zirconium orthogermanate (ZrGeO4) (space group Pmn21, No. 31) | r2SCAN+D3(BJ) | calculated smallest direct gap 2.660 eV
Ca2Mn4N2AsP (space group Amm2) | DFT-HSE06 (remark: not the ground state) | calculated band gap 0.0 eV
ordered CaGa2Se1.5S2.5 (space group Pm, No. 6) | DFT-r2SCAN | highest zone-centre vibration of the computed cell 392.0 cm⁻¹ | energy of mixing from CaGa2S4 and CaGa2Se4 in the Cccm structure 6.234 meV/atom
Ni2SnIn (space group P4/mmm) | DFT-HSE06 | elastic Debye temperature 279.2 K
Pd6Te3Se (space group R3) | DFT-r2SCAN | volume 21 Å³/atom
OsO2 (space group Pa-3) | DFT-r2SCAN | density of states within about 0.4 eV of the Fermi level 0.496 states/eV per atom | shear modulus (Hill average) 167.3 GPa | Young's modulus (Hill average) 431.5 GPa | elastic constant C11 522.9 GPa | elastic constant C12 251.4 GPa | elastic constant C44 192.4 GPa
Cu3Ni2Sr (space group P6/mmm, No. 191) | MS0 | calculated band gap 0.0 eV
Mg2STe (space group R3m), +4.5% biaxial strain in the (0001) plane | PET-MAD-S 1.6 (machine-learned potential) | mean lattice thermal conductivity at 300 K 8.315 W/(m K) | lattice thermal conductivity across the c axis at 300 K 8.776 W/(m K) | lattice thermal conductivity along the c axis at 300 K 7.394 W/(m K) | mean lattice thermal conductivity at 300 K with a single isotope of each element 8.727 W/(m K)